At the r2SCAN+U+rVV10 level, rhombohedral CsBe2VCl8 (space group R-3, #148) shows an effective density of states in the valence band at 300 K of 3.4e+20 per cm³, a splitting between the top valence band and the next same-spin band of 0.00 eV and an absolute VBM↑–VBM↓ separation of 0.19 eV.
At the r2SCAN+rVV10 level, C26H26Cd2N4O10 (space group P-1) shows an effective density of states in the valence band at 300 K of 1.9e+21 per cm³ and a ΔE(VB1–VB2) of 0.00 eV.
According to r2SCAN+rVV10, Zn-kapellasite (Cu3Zn(OH)6Cl2) has an effective density of states in the valence band at 300 K of 1.1e+20 per cm³, a splitting between the top valence band and the next same-spin band of 0.28 eV and an absolute VBM↑–VBM↓ separation of 0.19 eV.
According to DFT-r2SCAN, Cu2U3S7 (space group P63) has an effective density of states in the valence band at 300 K of 8.8e+19 per cm³, a splitting between the top valence band and the next same-spin band of 0.00 eV and an absolute VBM↑–VBM↓ separation of 0.21 eV.